With r²SCAN, we obtain for Hf3TiIr12 [P4/mmm] an average volume of hafnium atoms by Bader partitioning of 10.8 Å^3, an average volume of titanium atoms by Bader partitioning of 8.4 Å^3 and an average volume of iridium atoms by Bader partitioning of 16.7 Å^3.

With r²SCAN, we obtain for Mg₂Ag₇Sn₂Sb [Cmmm, orthorhombic] an average volume of magnesium atoms by Bader partitioning of 6.7 Å^3, an average volume of silver atoms by Bader partitioning of 21.4 Å^3, an average volume of tin atoms by Bader partitioning of 28.1 Å^3 and an average volume of antimony atoms by Bader partitioning of 23.5 Å^3.

With r²SCAN, we obtain for SnTaS2 [P63/mmc] an average volume of tin atoms by Bader partitioning of 27.5 Å^3, an average volume of tantalum atoms by Bader partitioning of 13.1 Å^3 and an average volume of sulfur atoms by Bader partitioning of 21.8 Å^3.

Calculations on Pd13B2 [P-1] with r²SCAN yield an average volume of palladium atoms by Bader partitioning of 15.4 Å^3 and an average volume of boron atoms by Bader partitioning of 5.4 Å^3.

Calculations on La₅Al₉ [R3̄m, rhombohedral] with r²SCAN yield an average volume of lanthanum atoms by Bader partitioning of 24.7 Å^3 and an average volume of aluminum atoms by Bader partitioning of 23.0 Å^3.

Calculations on SrTeS₃ [P2₁2₁2₁, orthorhombic] with r2SCAN+rVV10 yield an average volume of strontium atoms by Bader partitioning of 19.0 Å^3, an average volume of tellurium atoms by Bader partitioning of 21.8 Å^3 and an average volume of sulfur atoms by Bader partitioning of 28.1 Å^3.

Calculations on BiMgNi₂O₆ [R3, rhombohedral] with r2SCAN+U yield an average volume of bismuth atoms by Bader partitioning of 12.8 Å^3, an average volume of magnesium atoms by Bader partitioning of 4.8 Å^3, an average volume of nickel atoms by Bader partitioning of 8.2 Å^3 and an average volume of oxygen atoms by Bader partitioning of 12.2 Å^3.

With r2SCAN+rVV10, we obtain for LiCaBiCl₆ [P3̄1c, trigonal] an average volume of lithium atoms by Bader partitioning of 4.0 Å^3, an average volume of calcium atoms by Bader partitioning of 12.9 Å^3, an average volume of bismuth atoms by Bader partitioning of 20.2 Å^3 and an average volume of chlorine atoms by Bader partitioning of 32.3 Å^3.

With r²SCAN, we obtain for PdCu2Au6 [C2/m] an average volume of palladium atoms by Bader partitioning of 15.3 Å^3, an average volume of copper atoms by Bader partitioning of 11.2 Å^3 and an average volume of gold atoms by Bader partitioning of 17.6 Å^3.

Calculations on MgPd2CuGa2 [P-3m1] with r²SCAN yield an average volume of magnesium atoms by Bader partitioning of 5.3 Å^3, an average volume of palladium atoms by Bader partitioning of 20.1 Å^3, an average volume of copper atoms by Bader partitioning of 14.0 Å^3 and an average volume of gallium atoms by Bader partitioning of 13.9 Å^3.

Calculations on Ca₆N₃Br₂Cl [P3̄m1, trigonal] with r²SCAN yield an average volume of calcium atoms by Bader partitioning of 13.2 Å^3, an average volume of nitrogen atoms by Bader partitioning of 21.5 Å^3, an average volume of bromine atoms by Bader partitioning of 32.8 Å^3 and an average volume of chlorine atoms by Bader partitioning of 29.1 Å^3.

Calculations on Y4TiRh5 [P4/mmm] with r²SCAN yield an average volume of yttrium atoms by Bader partitioning of 14.4 Å^3, an average volume of titanium atoms by Bader partitioning of 10.2 Å^3 and an average volume of rhodium atoms by Bader partitioning of 24.2 Å^3.

With r²SCAN, we obtain for Mg₂Pd₅InSi₂ [P4/mbm, tetragonal] an average volume of magnesium atoms by Bader partitioning of 6.2 Å^3, an average volume of palladium atoms by Bader partitioning of 21.3 Å^3, an average volume of indium atoms by Bader partitioning of 17.4 Å^3 and an average volume of silicon atoms by Bader partitioning of 13.1 Å^3.

Calculations on In(SH)S [Pmn2₁, orthorhombic] with r²SCAN yield an average volume of indium atoms by Bader partitioning of 15.6 Å^3, an average volume of hydrogen atoms by Bader partitioning of 4.7 Å^3 and an average volume of sulfur atoms by Bader partitioning of 26.7 Å^3.

Calculations on K₂NaH₃ [P3̄m1, trigonal] with r²SCAN yield an average volume of potassium atoms by Bader partitioning of 22.9 Å^3, an average volume of sodium atoms by Bader partitioning of 11.1 Å^3 and an average volume of hydrogen atoms by Bader partitioning of 20.0 Å^3.

Calculations on Na₂Os₂O₇ [Imma, orthorhombic] with r²SCAN yield an average volume of sodium atoms by Bader partitioning of 8.7 Å^3, an average volume of osmium atoms by Bader partitioning of 10.0 Å^3 and an average volume of oxygen atoms by Bader partitioning of 13.8 Å^3.

With r²SCAN, we obtain for HfGaAl [Cmmm, orthorhombic] an average volume of hafnium atoms by Bader partitioning of 16.3 Å^3, an average volume of gallium atoms by Bader partitioning of 19.4 Å^3 and an average volume of aluminum atoms by Bader partitioning of 16.0 Å^3.

With r2SCAN+rVV10, we obtain for In₂ZrF₆ [P3̄m1, trigonal] an average volume of indium atoms by Bader partitioning of 30.0 Å^3, an average volume of zirconium atoms by Bader partitioning of 9.9 Å^3 and an average volume of fluorine atoms by Bader partitioning of 17.1 Å^3.

With r2SCAN+U, we obtain for Sr3Ti5O12 [C2/c] an average volume of strontium atoms by Bader partitioning of 16.0 Å^3, an average volume of titanium atoms by Bader partitioning of 8.3 Å^3 and an average volume of oxygen atoms by Bader partitioning of 14.9 Å^3.

Calculations on CuScOS [P2221] with r²SCAN yield an average volume of copper atoms by Bader partitioning of 20.5 Å^3, an average volume of scandium atoms by Bader partitioning of 9.5 Å^3, an average volume of oxygen atoms by Bader partitioning of 13.2 Å^3 and an average volume of sulfur atoms by Bader partitioning of 26.6 Å^3.

With r²SCAN, we obtain for Zn₂Ti₃O₈ [R3̄m, rhombohedral] an average volume of zinc atoms by Bader partitioning of 10.4 Å^3, an average volume of titanium atoms by Bader partitioning of 6.9 Å^3 and an average volume of oxygen atoms by Bader partitioning of 12.9 Å^3.

With r²SCAN, we obtain for CuAgZn4 [P4/mmm] an average volume of copper atoms by Bader partitioning of 12.8 Å^3, an average volume of silver atoms by Bader partitioning of 17.6 Å^3 and an average volume of zinc atoms by Bader partitioning of 13.4 Å^3.

Calculations on MgPd₅Al₂ [Pbam, orthorhombic] with r²SCAN yield an average volume of magnesium atoms by Bader partitioning of 5.0 Å^3, an average volume of palladium atoms by Bader partitioning of 19.3 Å^3 and an average volume of aluminum atoms by Bader partitioning of 7.5 Å^3.

Calculations on Ti2GaN [P63/mmc] with r²SCAN yield an average volume of titanium atoms by Bader partitioning of 9.7 Å^3, an average volume of gallium atoms by Bader partitioning of 20.8 Å^3 and an average volume of nitrogen atoms by Bader partitioning of 11.3 Å^3.

With r2SCAN+rVV10, we obtain for Cs₃TlCd₂Br₈ [P3̄m1, trigonal] an average volume of cesium atoms by Bader partitioning of 43.3 Å^3, an average volume of thallium atoms by Bader partitioning of 29.4 Å^3, an average volume of cadmium atoms by Bader partitioning of 21.4 Å^3 and an average volume of bromine atoms by Bader partitioning of 44.8 Å^3.

With r2SCAN+rVV10, we obtain for Sr6P3N [R-3] an average volume of strontium atoms by Bader partitioning of 22.6 Å^3, an average volume of phosphorus atoms by Bader partitioning of 50.6 Å^3 and an average volume of nitrogen atoms by Bader partitioning of 24.9 Å^3.

With r2SCAN+U, we obtain for Er5Mo2O12 [C2] an average volume of erbium atoms by Bader partitioning of 12.8 Å^3, an average volume of molybdenum atoms by Bader partitioning of 9.4 Å^3 and an average volume of oxygen atoms by Bader partitioning of 13.4 Å^3.

With r²SCAN, we obtain for Sc₅CO₅ [C2/m, monoclinic] an average volume of scandium atoms by Bader partitioning of 8.9 Å^3, an average volume of carbon atoms by Bader partitioning of 15.5 Å^3 and an average volume of oxygen atoms by Bader partitioning of 14.2 Å^3.

Calculations on MnFe₆Si [Cmmm, orthorhombic] with r²SCAN yield an average volume of manganese atoms by Bader partitioning of 11.0 Å^3, an average volume of iron atoms by Bader partitioning of 11.4 Å^3 and an average volume of silicon atoms by Bader partitioning of 13.4 Å^3.

With r²SCAN, we obtain for Pd₅AuAs [P4/mmm, tetragonal] an average volume of palladium atoms by Bader partitioning of 16.1 Å^3, an average volume of gold atoms by Bader partitioning of 18.0 Å^3 and an average volume of arsenic atoms by Bader partitioning of 13.6 Å^3.

Calculations on TiAuGaAl [Pmmm, orthorhombic] with r²SCAN yield an average volume of titanium atoms by Bader partitioning of 10.8 Å^3, an average volume of gold atoms by Bader partitioning of 24.6 Å^3, an average volume of gallium atoms by Bader partitioning of 16.7 Å^3 and an average volume of aluminum atoms by Bader partitioning of 10.8 Å^3.

Calculations on Y₃Ru₂Ga₄ [C2/m, monoclinic] with r²SCAN yield an average volume of yttrium atoms by Bader partitioning of 16.1 Å^3, an average volume of ruthenium atoms by Bader partitioning of 23.3 Å^3 and an average volume of gallium atoms by Bader partitioning of 21.3 Å^3.